According to r2SCAN+U, K₃CaCe₂O₆ in C2/m, No. 12 has a bulk modulus of 77 GPa.
At the r2SCAN level, La₄CoRu in P2₁/c, No. 14 shows a bulk modulus of 45 GPa.
At the r2SCAN level, CsNa₄Cu₃F₁₂ in Im-3, No. 204 shows an electrons per atom (filled shells, Cs 5p) of 5.9, a band centre from the Fermi level (filled shells, Cs 5p) of -5.98 eV, an electrons per atom (filled shells, Cu 3d) of 8.9, a band centre from the Fermi level (filled shells, Cu 3d) of -2.16 eV, an electrons per atom (filled shells, F 2p) of 5.7 and a band centre from the Fermi level (filled shells, F 2p) of -3.24 eV.
According to r2SCAN, Y₅MgAu₆ in Immm, No. 71 has an elastic constant (C11) of 127 GPa, an elastic constant (C12) of 68.3 GPa, an elastic constant (C13) of 67.3 GPa, an elastic constant (C22) of 115 GPa, an elastic constant (C23) of 64.4 GPa and an elastic constant (C33) of 120 GPa.
According to r2SCAN, ZrIn₂Al in I4/mmm, No. 139 has a nearest neighbours (In–In) of 2.93 Å and a nearest neighbours (Zr–Al) of 2.93 Å.
At the r2SCAN level, MgHf2Mo in P4/mmm (remark: metallic, and in good metals electrons carry most of the heat) shows a bulk over shear modulus of 2.07, a longitudinal sound speed of 3.95 km/s, a transverse sound speed of 2.14 km/s, a mean sound speed of 2.39 km/s, a Debye temperature of 261 K and a minimum lattice thermal conductivity of 0.62 W/(m K).
At the r2SCAN+rVV10 level, AgIBr2 in C2/m shows a nearest neighbours (I–Br) of 2.74 Å and a nearest neighbours (Ag–Br) of 2.83 Å.
According to r2SCAN, LaFe₄P₁₂ in Im-3, No. 204 has an interband ε2 (3 eV) of 18 and an interband ε2 (5 eV) of 18.